DFT results

* HfMoN2 [P-3m1, No. 164]: r²SCAN+rVV10 density of states within about 0.2 eV of the Fermi level 0.301 states/eV per atom
* Pb4SSeTe2 [Pmm2, No. 25], (010) biaxial strain, ε = +0.8%: r2SCAN hole mass (harmonic mean over directions) 0.130 m_e
* paratellurite (TeO2), under biaxial strain of +1.6% in the (001) plane, other dimensions fixed: HSE06@PBE calculated band gap 3.68 eV [experiment: unstrained TeO2 (α, P41212): optical gap = 3.75 eV]
* TiO2 [Fm-3m], on the lattice of HfO2: HSE06 calculated smallest direct gap 2.934 eV [experiment: unstrained TiO2 (anatase, I41/amd): smallest direct gap = 3.5 eV]